{"formula": "amorphous mixed oxide of indium, gallium and zinc in the atomic proportions 5:1:6", "case": "In atom (bonded to 5 O; to 6 O without the defect; 3.44 Å from the defect) at an O vacancy with one H 2.0 Å away (charge -1; as H on metal; the missing O was bonded to 1 In, 1 Ga and 1 Zn; the metals nearest to the vacant site are Zn at 1.6 Å, Ga at 1.7 Å, In at 2.3 Å, Zn at 3.4 Å and In at 3.4 Å)", "xc": "r²SCAN", "remark": "not checked against measurements; a learned potential made the glass; it may ionize in a larger cell; metals trap two of the electrons, and in HSE06 such forms are almost never as stable as charge +1; without the cell's charged background, about 0.2 eV higher per unit of positive charge; with the core hole its sign may differ", "initial-state In 1s binding-energy shift (relative to its element's mean in the defect-free film) [eV]": -0.20, "initial-state In 1s binding-energy shift (relative to the same atom without the defect) [eV]": -0.21}